Simulation summary

Compound, Symmetry, Functional, TD-DFT optical penetration depth δ_p at λ = 30.4 nm [nm], TD-DFT optical penetration depth δ_p at λ = 58.4 nm [nm], Reflectivity at 30.4 nm (TDDFT) [%], Reflectivity at 58.4 nm (TDDFT) [%], Attenuation length at λ = 30.4 nm normalized to its value at λ = 58.4 nm
KSbCl6, #166, DFT-LDA, 110.5, 11.2, 0.34, 7.2, 9.9